First-principles data

crystal, symmetry, case, functional, remark, result
short-circuited Pt(111)/wurtzite Al₀.₆₇Sc₀.₃₃N(0001)/Pt(111) capacitor, -, "8 cation planes thick, ordered alloy with zigzag chains of the rarer cation, fcc Pt strained to fit the film, single domain, with 1/3 O added for each outermost cation at its top interface", LDA on r2SCAN+rVV10 geometries, not checked against measurements; an interface reacted, difference between the polarities in the two interfaces' mean electron barrier (polarized up minus down) -0.54 eV; energy difference between the polarities (polarized up minus down) -0.03 J/m²
a-Ga-Zn-O (cation ratio Ga:Zn = 1:2), -, "Zn atom (bonded to 4 O; 3.28 Å from the defect) at an O vacancy holding two H (charge +2; as one H on metal and a hydroxyl; the missing O was bonded to 1 Ga and 3 Zn; nearest metals Ga at 1.7 Å, Zn at 2.3 Å, Zn at 2.8 Å, Zn at 3.0 Å and Zn at 3.4 Å)", HSE06 on r2SCAN geometries, such values missed their lab check; a learned potential made the glass, quadrupole coupling C_Q of ⁶⁷Zn 20.9 MHz
monoclinic ZrO2, P21/c, "interstitial C, net spin 0 μB at charge +2 and 1 μB at charge +1", HSE06, one charge is never the lowest (negative U); such energies were too low in their lab check, vertical emission energy if radiative (electron capture at charge +2) 0.34 eV; vertical photoionization energy (electron release from charge +1) 3.21 eV
"4H-SiC (112̄0), clean", -, "intact adsorbed Hf(NMe2)4, coverage 0.93 per nm²", r2SCAN on r2SCAN+rVV10 geometries, "partly dissociated, with a bond stretched by over 18%", shift of the vacuum level by the adsorbate (relative to the adsorbate-free surface) -2.45 eV